First-principles data

Task: estimate the HSE06@PBE result for V_Se^0 (next to 3 In) in InGaSe2 in P63mc (32-atom cell).
Answer: theoretical max. energy gap near E_F 0.899 eV and theoretical HOMO-LUMO gap 0.899 eV

Task: estimate the DFT-LDA result for V_Si^0 (site 1 of 11) in GeSi11 in Cm (36-atom cell, Ge-rich) (remark: doubtful: it includes the strain energy of another functional's geometry).
Answer: defect formation energy 3.38 eV

Q: What does PBEsol+D3 give for Al6P2As3Sb in Cm?
A: The atomic volume is 23.0 Å³ per atom.

Task: estimate the DFT-LDA result for Zr2CN in Pmmm (under +3% of biaxial strain in the (100) plane ({110} on the underlying cubic axes)).
Answer: D(E) averaged from about 0.4 eV below to about 0.4 eV above E_F 0.257 states/eV per atom

Q: What does AM05 give for Se substituting for Te in a sheet of GaTe (1 in 18)?
A: The theoretical max. energy gap near E_F is 1.523 eV and the theoretical HOMO-LUMO gap is 1.523 eV.

Q: What does SevenNet-0 (machine-learned potential) give for δ-Ni2Si (010) (3.7 Å film)?
A: The surface energy γ is 1.61 J/m^2.

Q: What does DFT (PBEsol) give for Ga2AlAsSb2 in P3m1?
A: The C44 is 28.70 GPa, the Poisson's ratio (Voigt–Reuss–Hill average) is 0.266, the empirically predicted hardness H_V is 4.704 GPa, the longitudinal sound velocity v_l (polycrystalline) is 4.424 km s⁻¹, the transverse wave speed c_T in a polycrystalline solid is 2.497 km s⁻¹ and the Debye characteristic temperature from elastic data is 276.1 K.

Task: estimate the SevenNet-0 (machine-learned potential) result for the (010) surface of NbMo2 in Fmmm (4.5 Å film).
Answer: surface energy γ 2.33 J/m^2

Task: estimate the vdW-DF-C09 result for Bi_Mg in MgZnCl4 in C2/m (under +1.6% of biaxial strain in the (100) plane ({0001} on the underlying hexagonal axes), 1 in 6).
Answer: total spin magnetic moment of the cell 1 Bohr magnetons and maximum atom-resolved spin moment 0.643 Bohr magnetons

Q: What does DFT-LDA give for a film, in (110) orientation, of CsCl (about 14 Å thick)?
A: The conduction band minimum below the vacuum level is 0.43 eV.

Q: What does r2SCAN meta-GGA give for the (010) surface of Ti5Nb in Cm (4.3 Å film)?
A: The work function is 3.43 eV.

Task: estimate the r2SCAN meta-GGA result for a neutral C interstitial in TiNbB4 in P6/mmm (24-atom cell).
Answer: D(E) averaged from about 0.4 eV below to about 0.4 eV above E_F 0.234 states/eV per atom

Q: What does DFT (PBEsol) give for CoCu3Sn4 (10-10) in P-3m1 (10.4 Å film)?
A: The average nearest-neighbour interatomic distance is 2.549 Å, the extent of the slab's atomic coordinates along the surface normal is 9.113 Å and the minimum interatomic distance is 2.480 Å.

Q: What does r2SCAN meta-GGA give for a film, in (100) orientation, of Y3Au2 (about 8 Å thick)?
A: The D(E) averaged from about 0.2 eV below to about 0.2 eV above E_F is 1.127 states/eV per atom.

Task: estimate the SevenNet-0 (machine-learned potential) result for Sc2Al2SiO8 in Cm.
Answer: atomic volume 11.2 Å³ per atom

Q: What does r2SCAN+D3(BJ)-ATM give for In_Pt (next to 6 Se) in Pt3S2Se4 in P-3m1 (1 in 12)?
A: The D(E) averaged from about 0.4 eV below to about 0.4 eV above E_F is 0.155 states/eV per atom.

Task: estimate the SevenNet-l3i5 (machine-learned potential) result for Au_Mg in MgSiN2 in R-3m (1 in 7).
Answer: substitutional energy 5.93 eV

Task: estimate the PET-OMAD-S (machine-learned potential) result for V_Ge^0 (next to 3 Ge and 1 Si) in Ge2SiC in P3m1 (32-atom cell, from the pure elements).
Answer: defect formation energy -0.62 eV

Task: estimate the r2SCAN meta-GGA result for WMn2Sn (110) in Fm-3m (8.6 Å film) (remark: doubtful).
Answer: work function 4.54 eV

Task: estimate the HSE06 hybrid DFT result for Cd substituting for As in a sheet of AsI3 (1 in 8).
Answer: ionization potential (IP) 6.61 eV

Q: What does SevenNet-0 (machine-learned potential) give for MgZn3O4 in Amm2?
A: The atomic volume is 12.9 Å³ per atom.

Task: estimate the DFT (PBE) result for PbFCl (11-20) in P63/mmc (6.4 Å film).
Answer: surface energy γ 0.27 J/m^2

Task: estimate the r2SCAN meta-GGA result for FeCoNi2B4 in Pm (remark: doubtful: the average over energy may be far from the value at the Fermi level itself, and can even change the other way).
Answer: D(E) averaged from about 0.4 eV below to about 0.4 eV above E_F 0.370 states/eV per atom

Task: estimate the MACE-MPA-0 (machine-learned potential) result for MgCd2Se2S in P21.
Answer: atomic volume 27.8 Å³ per atom

Task: estimate the PBE+D3(BJ) result for BeI2 in C2/c.
Answer: unit-cell edge length a 8.429 Å, b lattice parameter 11.28 Å and cell parameter along the c axis 5.943 Å

Q: What does r2SCAN meta-GGA give for a neutral F interstitial in K2GeF6 in P-3 (27-atom cell, from the pure elements)?
A: The defect formation energy is 1.06 eV.

Q: What does DFT-LDA give for Mg2SSe (11-20) in R3m (18.2 Å film)?
A: The average nearest-neighbour interatomic distance is 2.432 Å, the extent of the slab's atomic coordinates along the surface normal is 16.81 Å and the minimum interatomic distance is 2.341 Å.

Task: estimate the DFT (PBEsol) result for Al_Ga^0 in CuPt-ordered GaAlAs2 (28-atom cell).
Answer: average outward movement of the atoms coordinating the defect site -0.006 Å and maximum host-atom displacement 0.006 Å

Task: estimate the DFT (PBEsol) result for Sb_Si in MoSiC2 in P63mc (1 in 8).
Answer: D(E) averaged from about 0.4 eV below to about 0.4 eV above E_F 0.473 states/eV per atom

Q: What does RPBE give for a neutral P vacancy (next to 6 In) in In2AlP3 in P-3m1 (24-atom cell)?
A: The D(E) averaged from about 0.4 eV below to about 0.4 eV above E_F is 0.297 states/eV per atom.

Q: What does HSE06 hybrid DFT give for the (001) surface of SiS2 in Pa-3 (5.7 Å film) (remark: doubtful: the cells may differ in a second way, such as a distortion that only some of them made, so their differences needn't come from the stated change)?
A: The conduction band minimum below the vacuum level is 4.91 eV.

Task: estimate the r2SCAN meta-GGA result for an atomically thin sheet of AuBr.
Answer: conduction band minimum below the vacuum level 3.29 eV